gaseous CoCl2(NH3), name: amminedichlorocobalt / G0W0@ωB97X-D3(BJ)//ωB97X-D3(BJ) (remark: not checked against measurements) / binding energy of occupied level 19 (counted from the highest, with levels of like energy grouped) 18.9 eV / binding energy of occupied level 20 (counted from the highest, with levels of like energy grouped) 23.8 eV / binding energy of occupied level 21 (counted from the highest, with levels of like energy grouped) 30.1 eV